{"formula": "LiGaGeSe₄", "sg": "I4̄", "xc": "r²SCANh", "computed bandgap [eV]": 2.78}
{"formula": "MnRhCoSi", "sg": "F4̄3m", "case": "-2% equibiaxial strain in (001)", "xc": "DFT (PBEsol)", "computed bandgap [eV]": 0.00}
{"formula": "VNi₂Si", "sg": "P2₁/m", "xc": "MS2", "computed bandgap [eV]": 0.00}
{"formula": "Ti4InN2S", "sg": "P-6m2", "case": "-2.4% biaxial strain in the (11-20) plane", "xc": "DFT (PBEsol)", "computed bandgap [eV]": 0.00}
{"formula": "NbMo₂CrN₂", "sg": "P4mm", "case": "+1% equibiaxial strain in (001)", "xc": "PBEsol+DMFT", "computed bandgap [eV]": 0.00}
{"formula": "WV2S4Se2", "sg": "P3m1", "xc": "HSE06+D3(BJ)", "computed bandgap [eV]": 0.00}
{"formula": "Ag₂CuInS₄", "sg": "C2", "xc": "hybrid DFT (HSE06)", "computed bandgap [eV]": 0.00}
{"formula": "ZrTeSe₄", "sg": "C2/m", "xc": "r²SCAN+D3(BJ)", "computed bandgap [eV]": 0.72}
{"formula": "CoPtCu₅", "sg": "Cm", "xc": "vdW-DF-cx", "computed bandgap [eV]": 0.00}
{"formula": "Ba₄PbSeI₂", "sg": "P2/m", "case": "-3% equibiaxial strain in (001)", "xc": "hybrid DFT (HSE06)", "computed bandgap [eV]": 0.00}
{"formula": "Ag₄SiGeS₆", "sg": "P1", "xc": "MS2", "computed bandgap [eV]": 1.17}
{"formula": "Ca₃Ni₇SiGe", "sg": "R3̄m", "case": "R3̄m ordering, 100% unlike pairs", "xc": "hybrid DFT (HSE06)", "computed bandgap [eV]": 0.00}